According to a dielectric-dependent hybrid+SOC, the LaSc0.25Al0.75O3/LaAlO3 interface on LaSc0.25Al0.75O3(001) (remark: this method failed a lab check: barrier for electrons) has a conduction band offset E_c(second layer) − E_c(first layer) of -0.394 eV.
According to HSE06+SOC, the Cd0.5Hg0.5S/Mg0.5Cd0.5S interface on Zn0.375Mg0.625Se(001) has a conduction band offset E_c(second layer) − E_c(first layer) of 1.206 eV, a valence band offset E_v(first layer) − E_v(second layer) of 0.736 eV, a calculated band gap of the first layer of 1.141 eV and a calculated band gap of the second layer of 3.083 eV.
At the HSE06+SOC level, the MgSe0.9375S0.0625/Ga0.4375In0.5625As interface on Ga0.4375In0.5625As(110) (remark: this method failed a lab check: barrier for electrons) shows a conduction band offset E_c(second layer) − E_c(first layer) of -1.044 eV.
At the HSE06+SOC level, the In0.25Al0.0625Ga0.6875As/AlP0.875As0.125 interface on GaAs(001) shows a conduction band offset E_c(second layer) − E_c(first layer) of -0.098 eV, a valence band offset E_v(first layer) − E_v(second layer) of 0.908 eV, a calculated band gap of the first layer of 1.055 eV and a calculated band gap of the second layer of 1.864 eV.
At the a dielectric-dependent hybrid+SOC level, the Sr0.5Ba0.5TiO3/Bi0.5La0.5GaO3 interface on SrTiO3(001) (remark: this method failed a lab check: barrier for electrons) shows a conduction band offset E_c(second layer) − E_c(first layer) of 1.333 eV.
At the HSE06+SOC level, the In0.8125Al0.1875As0.875Sb0.125/GaSb interface on GaSb(001) shows a conduction band offset E_c(second layer) − E_c(first layer) of 0.682 eV, a valence band offset E_v(first layer) − E_v(second layer) of -0.540 eV, a calculated band gap of the first layer of 0.447 eV and a calculated band gap of the second layer of 0.589 eV.
At the HSE06+SOC level, InAs/In0.25Ga0.75As on In0.5Al0.5As(001) shows a conduction band offset E_c(second layer) − E_c(first layer) of 0.244 eV, a valence band offset E_v(first layer) − E_v(second layer) of 0.071 eV, a calculated band gap of the first layer of 0.318 eV and a calculated band gap of the second layer of 0.632 eV.
According to HSE06+SOC, In0.5Ga0.5As0.75Sb0.25/GaAs0.5Sb0.5 on InP(001) has a conduction band offset E_c(second layer) − E_c(first layer) of 0.362 eV, a valence band offset E_v(first layer) − E_v(second layer) of -0.054 eV, a calculated band gap of the first layer of 0.433 eV and a calculated band gap of the second layer of 0.741 eV.
At the a dielectric-dependent hybrid+SOC level, the PbSnO3/Sr0.5Pb0.5Sn0.25Ti0.75O3 interface on Sr0.5Pb0.5Sn0.25Ti0.75O3(001) (remark: this method failed a lab check: barrier for electrons) shows a conduction band offset E_c(second layer) − E_c(first layer) of -0.208 eV.
At the HSE06+SOC level, the In0.875Ga0.125As0.3125P0.6875/Ga0.125In0.875P interface on InP(110) shows a conduction band offset E_c(second layer) − E_c(first layer) of 0.095 eV, a valence band offset E_v(first layer) − E_v(second layer) of 0.150 eV, a calculated band gap of the first layer of 1.068 eV and a calculated band gap of the second layer of 1.314 eV.
At the HSE06+SOC level, Si/Si0.46875Ge0.53125 on Si(001) shows a conduction band offset E_c(second layer) − E_c(first layer) of 0.186 eV, a valence band offset E_v(first layer) − E_v(second layer) of -0.550 eV, a calculated band gap of the first layer of 1.123 eV and a calculated band gap of the second layer of 0.758 eV.
At the a dielectric-dependent hybrid+SOC level, PbHf0.25Sn0.75O3/KTa0.25Nb0.75O3 on KTa0.25Nb0.75O3(001) (remark: this method failed a lab check: barrier for electrons) shows a conduction band offset E_c(second layer) − E_c(first layer) of -0.834 eV.